Calculated properties

Q: What does ωB97M-V/SMD//B3LYP-D4 with 12 explicit outer waters give for the solution-phase reaction C9H7NO + [TiO(OH)4]²⁻ → H2O + [TiO(C9H6NO)(OH)3]²⁻ (solvent: water) (ligand, in any protonation state: 8-hydroxyquinolinate) (remark: not checked against measurements, and ωB97M-V/SMD's mean absolute error on binding constants is 2.5 log units)?
A: The base-10 logarithm of the equilibrium constant at 25 °C is 8.3 and the Δ_rG° at 25 °C is -47.6 kJ/mol.

Task: estimate the DD-PBE0 on HSE06 geometries result for Pd on Ge's site in rutile GeO2 [P42/mnm] (charge -1, spin 1/2, about C2h symmetry, nucleus: O with 3 Ge at 1.84 to 1.90 Å, 4.4 Å from the atom with the most spin, mean of 2 alike).
Answer: isotropic hyperfine parameter a for ¹⁷O -19.1 MHz, anisotropic ¹⁷O hyperfine coupling constant b (A∥ = a + 2b) -1.88 MHz, quadrupolar coupling constant χ of oxygen-17 7.56 MHz and Voronoi spin population of the atom 0.011 electrons

Q: What does r²SCAN ΔSCF on r²SCAN+rVV10 geometries give for an S atom (bonded to H and C, and to Si of the surface) of intact adsorbed EtSH on clean β-Si3N4(10-10) surface (adsorption density 0.76 nm⁻²) (remark: its lab check passed, but had no case like this)?
A: The S 2p3/2 core ionization energy (relative to the vacuum level of the surface with no adsorbate, calibrated using one experimental peak) is 171.23 eV.

Task: estimate the DFT (r2SCAN) result for vacancy-assisted Ti migration in cubic Mo3Si [Pm-3n] (substitutional on the Mo site, paired with V_Mo).
Answer: q_Bader(Ti) at the transition state 1.21 e, magnetic moment of Ti at the transition state 0 Bohr magnetons, V_rel (saddle point) -1.9 Å³, nearest titanium-molybdenum distance at the transition state 2.43 Å and nearest titanium-silicon distance at the transition state 2.68 Å

Q: What does r²SCAN-D4/SMD//B3LYP-D4 give for the reaction in water of the H2PO4⁻ anion with the silicon nitride model compound Si(NH2)2(OH)-NH2 to break the Si–N bond (microsolvated by 3 extra waters, 1 mol/L etchant, associative route) (remark: this method missed its lab check; the change with temperature is unreliable; ωB97M-V's Si-N barriers are far below those from measured etch rates)?
A: The lg(k/s⁻¹) per bond from Eyring theory at 80 °C and c(etchant) = 1 mol/L is 8.9 and the lg(k/s⁻¹) per bond from Eyring theory at 160 °C and c(etchant) = 1 mol/L is 7.9.

Task: estimate the HSE06//r²SCAN+rVV10 result for the removal of one surface atom as SiBr(g) on bare 2×2-reconstructed Si(111) containing adatoms and rest atoms, following bromine adsorption to 3.9 × 10¹⁴ cm⁻² (surface unit cell of 1.53 nm²) (remark: not checked against measurements; an upper bound).
Answer: E_rem, lowest value among the sites found, any ligands sourced from the surface 4.21 eV

Task: estimate the rev-vdW-DF2 result for the reaction Rh(CH2CHCH2)3* → Rh(CH2CHCH2)2* + CH2CHCH2* on Rh(100) (remark: this method missed its lab check; the path may not begin at the reactant's pose; it probably has a faster way to split; the saddle is mainly another motion than the bond's breaking; the top lies below the separated reactants or products).
Answer: apparent activation energy relative to the gas-phase reactant -4.27 eV

Q: What does hybrid DFT (HSE06) give for a vacant Ga site neighboring a Fe-for-Ga substitution in GaN (net spin moment: 6 μB for charge -2, 5 μB for charge -3, metastable defect configuration for charge -3) (remark: the spin is unsure)?
A: The (3-/2-) defect level above the top of the valence band is 2.21 eV and the (3-/2-) defect level below the bottom of the conduction band is 1.00 eV.

Q: What does r²SCAN+rVV10 give for diffusion of the interstitial O along the coincidence interface of tetragonal MoSi2(110) with two sheets of graphene (commensurate 4:13 surface cells, θ = 13.9°, ε(graphene) = 2.1%, 1.8%) (remark: the same calculation in r2SCAN missed its lab check; an idealized interface)?
A: The defect formation energy at the boundary minus that of the same defect in bulk MoSi2 is -4.37 eV.

Q: What does HSE06-D3(BJ)//r²SCAN+rVV10 give for the reaction SnH2* → SnH* + H* (decomposition of an adsorbed fragment; the group's H moves to a surface Ge atom that is two bonds from its site) bridging the two atoms of one dimer (Ge and Ge) on Ge/Si(001)-2×1 with its top layer made of Ge and nothing else adsorbed (2.36 nm² surface cell) (remark: its k-points omit Γ, so the gap may be too wide)?
A: The calculated E_gap (thin slab, incl. surface states, before reaction) is 1.17 eV, the position of the slab's highest filled level on the vacuum scale prior to the reaction step is -5.26 eV, the vacuum-referenced LUMO level of the slab prior to the reaction is -4.08 eV, the calculated thin-slab band gap including surface states at the transition state is 1.24 eV and the calculated energy gap of the thin slab including surface states with the products bound to the surface is 1.12 eV.

Task: estimate the collision-limit rate theory on CCSD(T)//ωB97X-D3(BJ) result for the metathesis reaction Hf(CH3)F3 + Al(CH3)3 → Hf(CH3)2F2 + Al(CH3)2F in the gas phase (remark: not checked against measurements; no saddle was found, and the real rate may be far lower; the pair may be trapped as a complex).
Answer: upper bound on log10(k_∞/cm³ molecule⁻¹ s⁻¹) at 100 °C -11.6, upper bound on log10(k_∞/cm³ molecule⁻¹ s⁻¹) at 200 °C -10.9, upper bound on log10(k_∞/cm³ molecule⁻¹ s⁻¹) at 300 °C -10.5 and upper bound on log10(k_∞/cm³ molecule⁻¹ s⁻¹) at 400 °C -10.2

Task: estimate the HSE06 on r²SCAN geometries result for a Zn atom (bonded to 4 O at 1.93 to 2.07 Å) in amorphous Ga-Zn oxide (Ga:Zn = 1:5) (defect-free, quenched sample 6) (remark: such values missed their lab check; a learned potential made the glass).
Answer: nuclear quadrupole coupling constant C_Q of ⁶⁷Zn 15.5 MHz